Simulation summary

We ran r²SCAN+rVV10 on InMe3 adsorbed on a free monolayer of MoSe2 (coverage 0.66 per nm², intact) (remark: not checked against measurements) and found that its E_ad (negative values indicate attraction to the surface) is -0.57 eV.
We ran r²SCAN on HSE06 geometries on a pair made of cadmium at the gallium position and zinc at the gallium position (Cd_Ga–Zn_Ga) in wurtzite gallium(III) nitride (charge -1, spin 1/2, about C1 symmetry, nucleus: Ga with 4 N at 1.92 to 1.95 Å, 1.92 Å from the atom with the most spin) and found that its C_Q(⁶⁹Ga) is 5.03 MHz and its Voronoi atomic spin population ρ is -0.003 electrons.
We ran r²SCAN molecular dynamics on the recoil ejection of HfCl from the surface of initially bare amorphous HfO2, then modified (O replaced by 2 Cl: 2.5 per nm²) (kick along the outward normal to the group HfCl as a whole with ligands that it shared with its neighbours, which has 3 Hf-O, 3 Hf-Cl and 1 Cl-Hf bonds to the surface and whose Hf lies 3.63 Å below the highest atom, 1.19 nm² cell at 0 K, one trajectory after a recoil of 19.79 eV, the departing fragment being the kicked atoms with any ligands that hung on them, less any that have broken away) (remark: may be off, as the trajectory didn't conserve energy well; a learned potential made the glass) and found that its normal kinetic energy of the departing fragment at 13.94 fs is 17.03 eV, its normal kinetic energy of the departing fragment at 25.82 fs is 13.62 eV, its normal kinetic energy of the departing fragment at 40.99 fs is 10.25 eV, its normal kinetic energy of the departing fragment at 58.67 fs is 7.84 eV, its normal kinetic energy of the departing fragment at 79.24 fs is 5.88 eV and its normal kinetic energy of the departing fragment at 103.26 fs is 4.12 eV.
When hydrogen in an interstitial position (H_i) in c-boron arsenide (net spin moment: 1 μB for charge 0, 0 μB for charge -1, metastable defect configuration for charge -1) is calculated with r²SCAN (remark: this method missed its lab check), the acceptor ionization energy (-/0) is 1.22 eV and the acceptor level (-/0) below E_c is 0.16 eV.